DFT results

the gas-phase protolysis RhCl2F + HF → RhClF2 + HCl was studied in collision-limit rate theory on PW6B95-D3(BJ)//ωB97X-D3(BJ) (remark: the same calculation in ωB97M-V missed its lab check on rates; no saddle was found, and the real rate may be far lower), where its decadic logarithm of an upper limit on the reaction rate constant in cm³ per molecule per second at 100 °C in the high-pressure limit equals -17.3, its decadic logarithm of an upper limit on the reaction rate constant in cm³ per molecule per second at 200 °C in the high-pressure limit equals -15.6, its decadic logarithm of an upper limit on the reaction rate constant in cm³ per molecule per second at 300 °C in the high-pressure limit equals -14.5 and its decadic logarithm of an upper limit on the reaction rate constant in cm³ per molecule per second at 400 °C in the high-pressure limit equals -13.8.